wurtzite AlN with 16.7% Zn and 16.7% Zr on the cation sublattice, stress-free, Al32Zn8Zr8N48 SQS supercell, one configuration, monodomain
functional: DFT (PBEsol)
remark: not checked against measurements
elastic constant C11: 296 GPa
elastic constant C12: 140 GPa
elastic constant C13: 122 GPa
elastic constant C33: 242 GPa
elastic constant C44: 85 GPa

Y-doped wurtzite GaN with Y on 25% of cation sites, stress-free, Ga36Y12N48 SQS supercell, one configuration, monodomain
functional: DFT (PBEsol)
remark: not checked against measurements
elastic constant C11: 248 GPa
elastic constant C12: 125 GPa
elastic constant C13: 111 GPa
elastic constant C33: 233 GPa
elastic constant C44: 66 GPa

hexagonal wurtzite Al0.75Sc0.25N having Mg on 6.25% of its cation sites and compensating vacancies on 2.08% of its N sites, stress-free, Al33Sc12Mg3N47 SQS supercell, one configuration, monodomain
functional: HSE06 hybrid DFT
remark: not checked against measurements
elastic constant C11: 302 GPa
elastic constant C12: 142 GPa
elastic constant C13: 121 GPa
elastic constant C33: 218 GPa
elastic constant C44: 99 GPa

wurtzite AlN with 16.7% Mg and 16.7% Zr on the cation sublattice, (0001)-oriented film at +3% biaxial strain, single Al32Mg8Zr8N48 special quasirandom structure, monodomain
functional: DFT (PBEsol)
remark: not checked against measurements
elastic constant C11: 263 GPa
elastic constant C12: 119 GPa
elastic constant C13: 120 GPa
elastic constant C33: 134 GPa
elastic constant C44: 109 GPa

Ca-doped polar orthorhombic HfO2 (Pca2₁) with Ca on 3.12% of cation sites and charge-compensating vacancies on 1.56% of O sites, (111)-oriented film, ε = +3% (biaxial), one Hf31CaO63 special quasirandom structure, monodomain, x1 along the long cell axis, x3 along P referenced to fluorite
functional: DFT-LDA
remark: not checked against measurements
elastic constant C11: 295 GPa
elastic constant C22: 383 GPa
elastic constant C33: 386 GPa
elastic constant C23: 120 GPa
elastic constant C13: 87 GPa
elastic constant C12: 115 GPa

Sc-doped wurtzite AlN with Sc on 33.3% of cation sites, (0001)-oriented film at -3% biaxial strain, single Al32Sc16N48 special quasirandom structure, monodomain
functional: DFT (PBEsol)
remark: not checked against measurements
elastic constant C11: 319 GPa
elastic constant C12: 165 GPa
elastic constant C13: 137 GPa
elastic constant C33: 271 GPa
elastic constant C44: 73 GPa

polar o-Hf0.5Zr0.5O2 co-doped on the cation sublattice with Al (6.25%) and Ta (6.25%), at zero stress, single quasirandom Hf14Zr14Al2Ta2O64 supercell without domain walls, tensor axes: 1 long axis, 3 along P (P = 0 in fluorite)
functional: DFT (PBEsol)
remark: not checked against measurements
elastic constant C11: 330 GPa
elastic constant C22: 377 GPa
elastic constant C33: 376 GPa
elastic constant C23: 127 GPa
elastic constant C13: 98 GPa
elastic constant C12: 127 GPa

La-doped wurtzite AlN with La on 16.7% of cation sites, (0001)-oriented film at -1% biaxial strain, single Al40La8N48 special quasirandom structure, monodomain
functional: DFT (PBEsol)
remark: not checked against measurements
elastic constant C11: 276 GPa
elastic constant C12: 139 GPa
elastic constant C13: 107 GPa
elastic constant C33: 299 GPa
elastic constant C44: 70 GPa

wurtzite AlN with Sr on 4.17% of the cation sites and Ti on 4.17% of the cation sites, stress-free, one quasi-random Al44Sr2Ti2N48 cell, single domain
functional: HSE06 hybrid DFT
remark: not checked against measurements
elastic constant C11: 362 GPa
elastic constant C12: 139 GPa
elastic constant C13: 114 GPa
elastic constant C33: 332 GPa
elastic constant C44: 109 GPa

Mg-doped wurtzite ZnO with Mg on 16.7% of cation sites, (0001)-oriented film at +3% biaxial strain, single Zn40Mg8O48 special quasirandom structure, monodomain
functional: r2SCAN+rVV10
remark: not checked against measurements
elastic constant C11: 199 GPa
elastic constant C12: 115 GPa
elastic constant C13: 107 GPa
elastic constant C33: 139 GPa
elastic constant C44: 48 GPa

polar orthorhombic (Pca21) HfO2 with uncompensated vacancies on 1.56% of the O sites, stress-free, Hf32O63 cell, single domain, axis 1 the long one and 3 along the polarization as counted from fluorite
functional: HSE06 hybrid DFT
remark: not checked against measurements
elastic constant C11: 382 GPa
elastic constant C22: 417 GPa
elastic constant C33: 403 GPa
elastic constant C23: 131 GPa
elastic constant C13: 108 GPa
elastic constant C12: 146 GPa

polar orthorhombic (Pca21) HfO2 with Pb on 9.38% of the cation sites and compensating vacancies on 4.69% of the O sites, stress-free, one quasi-random Hf29Pb3O61 cell, single domain, axis 1 the long one and 3 along the polarization as counted from fluorite
functional: DFT-LDA
remark: not checked against measurements
elastic constant C11: 339 GPa
elastic constant C22: 306 GPa
elastic constant C33: 324 GPa
elastic constant C23: 99 GPa
elastic constant C13: 100 GPa
elastic constant C12: 119 GPa